## amorphous InGaZnO_x (In/Ga/Zn molar ratio 2/1/1), In atom (neighbours O at 2.11, 2.13, 2.15, 2.28, 2.29 and 2.48 Å; H at 2.03 Å; nearest metal Zn at 2.87 Å; 2.03 Å from the defect) at an O vacancy holding one H (charge 0; as H on metal; the missing O was bonded to 3 In and 1 Zn; nearest metals In at 1.8 Å, Zn at 2.1 Å, In at 2.2 Å, In at 2.4 Å and Ga at 3.3 Å)
r²SCAN results
remark: not checked against measurements; a learned potential made the glass; it may ionize in a larger cell; this method's Ga and In couplings were 30 to 70% too small in two measured radicals; the isotropic part lacks core polarization; this form is never the stable one in HSE06
isotropic ¹¹⁵In hyperfine coupling: 67.0 MHz
principal ¹¹⁵In hyperfine value (smallest in size): 57.0 MHz
principal ¹¹⁵In hyperfine value (middle in size): 58.0 MHz
principal ¹¹⁵In hyperfine value (largest in size): 86.0 MHz